First-principles data

[optB88-vdW] WInOBr4 (space group C2/m): density of states within about 0.2 eV of the Fermi level = 0.823 states/eV per atom
[r²SCAN+D3(BJ)] triclinic C2H8ClN5O (space group P-1), -4.5% uniaxial deformation along [001], cell otherwise fixed (remark: doubtful): hole mass (harmonic mean over directions) = 3.941 m_e